First-principles data

When orthorhombic La2Ni5Si4 in Fmmm is calculated with r²SCAN, the number of 3p electrons per silicon atom in filled states is 3.0 and the E_F-referenced center of mass of the occupied Si 3p partial DOS is -3.64 eV.

We ran r²SCAN on tetragonal Ti2MnIr2AuAl2 in P-4m2 and found that its number of 3d electrons per titanium atom in filled states is 2.9, its E_F-referenced center of mass of the occupied Ti 3d partial DOS is -2.85 eV, its number of 3d electrons per manganese atom in filled states is 6.1, its E_F-referenced center of mass of the occupied Mn 3d partial DOS is -1.54 eV, its number of 5d electrons per iridium atom in filled states is 8.1 and its E_F-referenced center of mass of the occupied Ir 5d partial DOS is -3.65 eV.

When monoclinic Na3Ca2ZrO6 in C2/m is calculated with r²SCAN, the number of 4d electrons per zirconium atom in filled states is 1.8, the E_F-referenced center of mass of the occupied Zr 4d partial DOS is -2.18 eV, the number of 2p electrons per oxygen atom in filled states is 5.1 and the E_F-referenced center of mass of the occupied O 2p partial DOS is -1.18 eV.

When monoclinic Ba3ScBi3 in P2_1/c is calculated with r2SCAN+rVV10, the number of 6p electrons per bismuth atom in filled states is 4.7 and the band center ε_6p − E_VBM of occupied Bi states is -0.98 eV.

When hexagonal BaAuGa in P-6m2 is calculated with r²SCAN, the number of 4p electrons per gallium atom in filled states is 2.7 and the E_F-referenced center of mass of the occupied Ga 4p partial DOS is -1.99 eV.

We ran r2SCAN+rVV10 on orthorhombic K2SrZnBi2 in Pmc2_1 and found that its number of 3p electrons per potassium atom in filled states is 6.0, its E_F-referenced center of mass of the occupied K 3p partial DOS is -15.39 eV, its number of 3d electrons per zinc atom in filled states is 10, its E_F-referenced center of mass of the occupied Zn 3d partial DOS is -7.25 eV, its number of 6s electrons per bismuth atom in filled states is 1.8 and its E_F-referenced center of mass of the occupied Bi 6s partial DOS is -10.36 eV.

We ran r²SCAN on monoclinic Ba3Sr2Au3 in Cm and found that its number of 5p electrons per barium atom in filled states is 6.0, its E_F-referenced center of mass of the occupied Ba 5p partial DOS is -14.56 eV, its number of 5d electrons per gold atom in filled states is 9.9 and its E_F-referenced center of mass of the occupied Au 5d partial DOS is -4.85 eV.

We ran r²SCAN on Y2RhSi3 in Fmmm and found that its number of 4d electrons per yttrium atom in filled states is 2.0, its E_F-referenced center of mass of the occupied Y 4d partial DOS is -2.59 eV, its number of 4d electrons per rhodium atom in filled states is 8.5, its E_F-referenced center of mass of the occupied Rh 4d partial DOS is -2.66 eV, its number of 3p electrons per silicon atom in filled states is 3.0 and its E_F-referenced center of mass of the occupied Si 3p partial DOS is -3.36 eV.

We ran r2SCAN+rVV10 on trigonal SrInSnH in P3m1 and found that its number of 5s electrons per indium atom in filled states is 1.1, its band center ε_5s − E_VBM of occupied In states is -6.70 eV, its number of 5p electrons per indium atom in filled states is 2.3, its band center ε_5p − E_VBM of occupied In states is -3.54 eV, its number of 5s electrons per tin atom in filled states is 1.4 and its band center ε_5s − E_VBM of occupied Sn states is -7.47 eV.

We ran r2SCAN+rVV10 on NaAg2AsCl6 in R3 and found that its number of 4d electrons per silver atom in filled states is 9.9, its band center ε_4d − E_VBM of occupied Ag states is -1.61 eV, its number of 4s electrons per arsenic atom in filled states is 2.0, its band center ε_4s − E_VBM of occupied As states is -9.48 eV, its number of 4p electrons per arsenic atom in filled states is 2.2 and its number of 3p electrons per chlorine atom in filled states is 5.5.

When triclinic Cs2RhNp2Se6 in P-1 is calculated with r2SCAN+rVV10, the number of 5p electrons per cesium atom in filled states is 6.0, the E_F-referenced center of mass of the occupied Cs 5p partial DOS is -9.46 eV, the number of 4d electrons per rhodium atom in filled states is 7.9, the E_F-referenced center of mass of the occupied Rh 4d partial DOS is -2.72 eV, the number of 6d electrons per neptunium atom in filled states is 2.1 and the number of 5f electrons per neptunium atom in filled states is 4.1.

We ran r2SCAN+U on fluorite NpO2 and found that its number of 6d electrons per neptunium atom in filled states is 1.3, its band center ε_6d − E_VBM of occupied Np states is -4.22 eV, its number of 5f electrons per neptunium atom in filled states is 3.7, its band center ε_5f − E_VBM of occupied Np states is -0.97 eV, its number of 2p electrons per oxygen atom in filled states is 4.7 and its band center ε_2p − E_VBM of occupied O states is -3.27 eV.